Simulation summary

Q: What does r2SCAN+rVV10 give for Si–Co–Si-terminated CoSi2(111) dosed from the pristine state to 16.4 adsorbed N per nm² (1.10 nm² surface cell) (remark: a rebuilt layer, which a real surface needn't reach; from a provisional projection; r2SCAN+rVV10's magnetism here may be an artefact)?
A: The N-Si ICOHP (avg.), added N attached to 3 Si is -7.82 eV and the ⟨ICOBI⟩(N–Si), added N, CN_Si = 3 is 0.78.